Nb2Fe3Ga in P63/mmc, hexagonal / r2SCAN / formation energy: -0.19 eV/atom
ordered Hg0.5Zn0.5Te0.25Se0.75 in C2, monoclinic / r2SCAN+rVV10 / formation energy: -0.47 eV/atom
2H-CuScO2 in P63/mmc / r2SCAN / formation energy: -2.59 eV/atom
PaV3O6 in R3, rhombohedral / r2SCAN / formation energy: -2.91 eV/atom
Mo3Mn3B8 in Pmm2, orthorhombic / r2SCAN / formation energy: -0.44 eV/atom
FeSe2 in Pbca, orthorhombic / r2SCAN / formation energy: -0.27 eV/atom; vs experiment: FeSe2 (Pnnm): formation enthalpy = -108.7 kJ/mol (298 K)
RuB4 in Pmmn / r2SCAN / formation energy: -0.09 eV/atom
Pd20Au3Ge6 in Fm-3m, cubic / r2SCAN / formation energy: -0.32 eV/atom
NaHgSb in P63mc, hexagonal / r2SCAN / formation energy: -0.35 eV/atom
Rb2InGe4As7 in Cm, monoclinic / r2SCAN+rVV10 / formation energy: -0.26 eV/atom
Rb5Au2Bi in I4/mcm, tetragonal / r2SCAN / formation energy: -0.43 eV/atom
SrPbMnS4 in Fdd2 / r2SCAN+rVV10 / formation energy: -1.08 eV/atom
ScTi2N3 in Immm, orthorhombic / r2SCAN / formation energy: -2.01 eV/atom
Li11Mn12(BO3)12 in P1, triclinic / r2SCAN+U / formation energy: -2.42 eV/atom
YBO3 in Pnma, orthorhombic / HSE06 / formation energy: -3.19 eV/atom
Cr3MoO6 in R3, rhombohedral / r2SCAN+U+rVV10 / formation energy: -2.26 eV/atom
SrNi2GeAs in I4mm, tetragonal / r2SCAN / formation energy: -0.64 eV/atom
Fe4Pt in I4/m, tetragonal / r2SCAN / formation energy: -0.17 eV/atom
Li2MgSiSe4 in I-4, tetragonal / r2SCAN / formation energy: -1.14 eV/atom
Th4P3S in R-3m, rhombohedral / r2SCAN / formation energy: -1.83 eV/atom
HfTi2N4 in Cmcm, orthorhombic / r2SCAN+rVV10 / formation energy: -1.82 eV/atom
Ba2CoO4 in Pnma, orthorhombic / r2SCAN+U / formation energy: -2.26 eV/atom
Sc2TiN3 in P-3m1 / r2SCAN / formation energy: -2.10 eV/atom
Ti6Fe7Al16 in Fm-3m, cubic / r2SCAN / formation energy: -0.33 eV/atom